Calculated properties

Q: What does r2SCAN give for rhombohedral La3O3S in R-3 (at 600 kelvin)?
A: The lattice thermal conductivity is 4.1 W/m-K, the phonon thermal conductivity of the isotopically pure crystal is 4.1 W/m-K, the κL at 100 nm grain size is 2.8 W/m-K, the lattice contribution to the thermal diffusivity is 2.1 mm²/s, the isochoric heat capacity per unit volume is 1.90 MJ/(m³ K) and the heat-capacity-weighted anharmonic linewidth (% of frequency) is 4.4.